DD-PBE0 gives amorphous indium gallium oxide (In:Ga = 1:5 in atomic ratio) with interstitial hydrogen (180-atom cell, configuration 5) (remark: a learned potential made the glass; the activation energy is too high, to judge by measurements) a percolation barrier for migration, referenced to the deepest site, charge +1 of 1.48 eV.
r2SCAN-D4//ωB97X-D3(BJ) gives the electron-attachment-induced fragmentation of vapor-phase InHBr2 into InBr2⁻ and neutral H (remark: not checked against measurements) a 0 K thermochemical threshold energy of -0.54 eV.
PBE0-D3(BJ)//ωB97X-D3(BJ) gives gaseous ZrCpH (name: (cyclopentadienyl)hydridozirconium) (remark: not checked against measurements) a vertical ionization potential of 6.18 eV, an adiabatic ionisation energy of 5.96 eV and an EA_vert of 0.54 eV.
ωB97M-V/SMD//B3LYP-D4 with no outer waters predicts that [B(HO2)(OH)3]- (solvent: water) (tetrahedral, singlet, ligand bound by 1 O, protonated at O; ligand, in any protonation state: peroxide) has a HOMO energy of -9.760 eV, a LUMO level (possibly a diffuse orbital) of 0.831 eV, a continuum-model energy of solvation of -309.8 kJ mol⁻¹ and a dipole moment relative to the centre of mass of 3.28 D.
rev-vdW-DF2//r2SCAN+rVV10 predicts that the reaction [C4H9S]* + InMe3 → Me* + [C4H9S]InMe2* (InMe3 = trimethylindium) at a full inhibitor layer of butanethiol (bound by BuSH → C4H9S* + ½ H2; 5.9 per nm²), less one molecule per cell, on bare (110) face of molybdenum (1.54 nm² periodic slab model) (remark: not checked against measurements; from a constrained structure, not a true saddle) has a transition-state energy referenced to the reactants at infinite separation of -0.34 eV.
PBEsol on r2SCAN geometries predicts that Cr substituting for Au at the (111) coherent twin boundary in gold (Fm-3m) (remark: not checked against measurements) has a segregation energy at the site closest to the fault plane (negative = bound) of 0.040 eV and a segregation energy at the lowest-energy site near the fault (negative = bound) of 0.011 eV.
r2SCAN ΔSCF on r2SCAN+rVV10 geometries gives an N atom (bonded to O, and to 3 Rh of the surface) of intact adsorbed NO on bare Rh(111) (coverage 1.01 per nm²) a N 1s core-electron binding energy (CEBE) from E_F on a scale anchored to one measured line of 400.30 eV.
r²SCAN gives P segregated to the Σ7 (21-30)[0001] symmetric tilt GB in hexagonal close-packed Ru (substitutional solute on the Ru site, 3.28 atoms nm⁻²) (remark: the solute changed the boundary's structure) a minimum P-Ru distance of 2.30 Å, a Bader charge on the phosphorus solute of -0.31 e and a change in grain boundary normal expansion with respect to the clean boundary of -0.18 Å.
HSE06 ΔSCF on r2SCAN+rVV10 geometries gives a surface Hf atom (bonded to 6 O and H, and to C of the adsorbate; 1.5 Å below the adsorbate-free surface's top heavy atom) beside intact adsorbed HfCp(NMe2)3 on bare monoclinic HfO2(-111) (coverage 0.76 per nm²) (remark: its lab check passed, but had no case like this; its calibration, in a metal, may not carry over; less sure for a transition metal in a compound) a Hf 4f7/2 binding energy (referenced to the vacuum level of the adsorbate-free surface, calibrated to one measured line) of 21.58 eV.
HSE06-D3(BJ)//r2SCAN+rVV10 predicts that the etch step (*O)4Si + HF(g) + NH3(g) → (*O)3SiF + *OH + NH3(g) (HF breaking the Si-O back bond, with NH3 as the proton's relay) on bare α-quartz SiO2(0001), closed by siloxane bridges (lateral cell size: 1.44 nm²) (remark: one edge is a state of the slab's back; the saddle covers only part of the step) has a calculated energy gap E_g of the thin slab with its surface states at the transition state of 7.33 eV.
r²SCAN gives amorphous gallium zinc oxide (Ga:Zn = 1:5 in atomic ratio) with interstitial hydrogen (averaged over sites) (remark: a learned potential made the glass; not checked against measurements; the RPA puts such levels lower in energy; some of its traps are shallow in r2SCAN, and may ionise in a larger cell) a (−/+) charge transition level below the CBM of -0.67 eV and a thermodynamic transition level ε(+1/-1) measured downwards from the CBM, after any downhill hop in each charge state of -0.67 eV.
PBEsol on r2SCAN geometries predicts that Ru migration by the interstitial mechanism in WC (P-6m2) (remark: not checked against measurements) has an in-plane migration barrier, (001) plane of 0.57 eV, an upper bound on the barrier to 3D long-range migration, E_m of 3.56 eV and a highest saddle-point energy along the Ru diffusion path relative to bulk Ru of 11.56 eV.
GGA-PBEsol predicts that substitutional Ti on the Ni sublattice at the Σ9 (221)/[1-10] STGB in CsCl-type NiAl (solute coverage of one atom per 0.74 nm²) (remark: not checked against measurements; the cut leaves faces that lie above the crystal's plain ones) has an effect of solute on work of separation, per solute atom, Rice-Wang (positive = cohesion-enhancing, negative = embrittling), ground-state solute site on either fracture surface of -0.87 eV.
DD-PBE0 gives one Cl atom replacing one O atom in amorphous In-Ga oxide (In:Ga atomic ratio 3:1) (averaged over sites) (remark: a learned potential made the glass; not checked against measurements) an O vacancy filling energy relative to ½Cl2 (q = +2 empty, q = +1 filled, E_F at the CBM, negative if exothermic) of -1.25 eV.
rev-vdW-DF2//r2SCAN+rVV10 gives the etch step (*Si)(*SiF)2SiF + HF(g) → (*SiF)2SiF2 + *SiH (HF breaking the Si-Si back bond) on fluorine-terminated silicon (110) with one Si-F bond per top-layer atom (lateral cell size: 1.25 nm²) (remark: not checked against measurements) a pre-reaction adsorption energy (negative = favorable) of -0.20 eV and an energy of the product state with respect to the non-interacting reactants of -0.73 eV.
transition-state theory on r2SCAN+rVV10 predicts that the reaction Ru(chd)(CO)3 → RuC8H7O2* + H* + CO* (in which further bonds part too; Ru(chd)(CO)3 = tricarbonyl(1,3-cyclohexadiene)ruthenium) on bare (111) face of copper (at a gas pressure of 10 Pa, in a 0.88 nm² simulation cell) (remark: this method missed its lab check on sticking probabilities; a lower, reacted state exists; assumes that the H is carried off; other bonds change too; with estimated vibrations) has a log₁₀ of the net reaction rate per surface site (s⁻¹) at 150 °C, side reactions ignored of 0.5, a log₁₀ of the net reaction rate per surface site (s⁻¹) at 250 °C, side reactions ignored of 0.4, a log₁₀ of the net reaction rate per surface site (s⁻¹) at 350 °C, side reactions ignored of 0.3 and a log₁₀ of the net reaction rate per surface site (s⁻¹) at 450 °C, side reactions ignored of 0.3.